{"compound": "(100) tetragonal Cu2AlBS4 surface", "space_group": "I-4", "system": "5.1 Å film", "method": "DFT-HSE06", "mean distance to the closest neighbouring atom [Å]": 2.056, "distance between the top and bottom atomic planes of the slab [Å]": 4.125, "shortest interatomic distance [Å]": 1.888}
{"compound": "monoclinic Li2CdSiTe3Se", "space_group": "Cm", "method": "PET-OMAD-S (machine-learned potential)", "formation energy from the elements [eV/atom]": -0.56}
{"compound": "MgCu2SiS4", "space_group": "Pmn21", "system": "Hf substituting for Cu, 1 in 8", "method": "TM", "net spin magnetic moment per cell [μB]": 0.998}
{"compound": "orthorhombic HfZrMo2Si2", "space_group": "Pmn2_1", "method": "DFT-HSE06", "remark": "doubtful: it includes the strain energy of another functional's geometry", "formation energy from the elements [eV/atom]": -0.79}
{"compound": "PdPb4", "space_group": "Ccce", "method": "DFT (LDA)", "calculated band gap [eV]": 0.00}
{"compound": "Ba3SiS2O3", "space_group": "R3m", "method": "DD-r²SCANH", "median energy of optical transitions [eV]": 9.684}
{"compound": "cubic antiperovskite Sr3NSb", "method": "PET-MAD-S 1.6 (machine-learned potential)", "average volume per atom [Å3/atom]": 27.8}
{"compound": "(10-10) hexagonal Y3NiGa3Si2 surface", "space_group": "P-62m", "system": "5.9 Å film", "method": "DFT-HSE06", "work function φ [eV]": 3.42}